Formula  Space group  System  Functional  Remark  Result
Zn4Se3Cl2  Pmn21  -  r²SCAN+rVV10  -  mass density 4.52 g/cm³; energy relative to the most stable decomposition products 75 meV per atom; cohesive energy of the solid 2.89 eV atom⁻¹
SrAl12O19  P63/mmc  -  r2SCAN  -  mean atomic volume 9 Å3/atom
Ta₈Pt₂C₇  P3̄m1, trigonal  -  PBEsol  -  magnetization M 0.0 μ_B/atom
Ba2GaHfO5F  I4mm  (001) surface  r2SCAN  may be polar  γ_surf 1.3 J/m^2
Tb₆Pt₄Sn₃  I4/mcm, tetragonal  Hᵢ  r2SCAN  4f moments left out  H binding energy (one added atom) 0.98 eV; ΔV on adding one H atom -3.5 Å3; total magnetic moment of the cell with one extra H atom relative to the pristine cell -0.86 μB
Rb₃La₃Ta₄NbReO₂₁  P1, triclinic  -  r²SCANh  -  mean atomic volume 15 Å3/atom
Cu₄O₃(112) slab  I4₁/amd, tetragonal  -  r²SCAN+U+rVV10  -  E_vac − E_VBM 5.8 eV
La₄Bi₂O  I4/mmm, tetragonal  -  r²SCAN+rVV10  -  mean atomic volume 30 Å3/atom